Computed values

| compound | space group | method | density [g/cm³] | mean distance to the nearest neighbour [Å] | lattice constant a [Å] | lattice constant c [Å] | mean distance from the Cd site to its 4 nearest neighbours [Å] |
|---|---|---|---|---|---|---|---|
| tetragonal Cd3SeTe2 | I-4m2, tetragonal | DFT (PBEsol) | 5.782 | 2.734 | 4.507 | 18.98 | 2.755 |